1. PbCu2BeSe4 in Aem2, no. 39: mBEEF (remark: doubtful: it includes the strain energy of another functional's geometry) energy relative to the I-42m order 9.224 meV/atom
2. ZrRuFeSi in F-43m: SevenNet-0 (machine-learned potential) formation energy -0.6 eV/atom
3. C6H12N2S4 in P-1, no. 2: rMGGAC median energy of the optical transitions 5.967 eV
4. Ni3Co5 in Cmmm, no. 65, +0.75% [100] uniaxial strain: SCAN+rVV10 (remark: doubtful: the run may have ended in a false, metastable or unconverged electronic or spin state) density of states within about 0.2 eV of the Fermi level 0.816 states/eV per atom, spin polarisation near the Fermi level -67.61 %, largest spin moment on one atom 1.969 μB
5. Hf5In2N3 in R-3m: DFT-HSE06 calculated band gap 0.0 eV
6. RhFe4Ti5 in P4/mmm, no. 123: DFT-PBEsol formation energy -0.5 eV/atom
7. Co2MnGe in Fm-3m, no. 225, -1.5% biaxial strain parallel to (001): DFT-r2SCAN volume 11 Å³/atom
8. In2Cu2Se2TeS in P1, no. 1: PET-OMAD-S (machine-learned potential) lowest optical phonon at the zone centre (negative if imaginary) 53.77 cm⁻¹